{"compound": "Ca7Mn8Si17O48", "space_group": "P1", "method": "r2SCAN+U", "shear modulus [GPa]": 55, "Young's modulus [GPa]": 138}
{"compound": "(100) Sr3Ru4Sn13 surface", "space_group": "Pm-3n", "method": "DFT (r2SCAN)", "surface energy [J/m²]": 0.83}
{"compound": "Ba7CuAl17Se32", "space_group": "P1", "system": "neutral Al vacancy", "method": "DFT (r2SCAN)", "remark": "unsure", "change of the net moment by a vacancy [μB]": 0.00}
{"compound": "(10-10) YCo4B surface", "space_group": "P6/mmm", "method": "RPBE", "remark": "on the YCo side of (10−10), next to Co and Y", "barrier to splitting adsorbed N2 in RPBE [eV]": 1.09, "transition-state energy for splitting N2 in RPBE [eV]": -0.18, "energy of N2's fragments side by side in RPBE [eV]": -1.63}
{"compound": "GaV5F24", "space_group": "P-1", "method": "hybrid DFT (HSE06)", "theoretical band gap with spin-orbit coupling [eV]": 2.06}
{"compound": "Mg3Pd13Si2", "space_group": "P4/mmm", "method": "DFT (r2SCAN)", "density [g/cm³]": 9.14, "energy above competing phases [meV/atom]": 3, "cohesive energy [eV/atom]": 4.33, "states at Fermi level [per eV per atom]": 0.53}
{"compound": "Na2HI", "space_group": "P4/nmm", "method": "r2SCAN+rVV10", "formation energy [eV per atom]": -0.87}
{"compound": "Mn3FeAl2Ta2N8", "space_group": "Pc", "method": "DFT (r2SCAN)", "bulk modulus [GPa]": 155}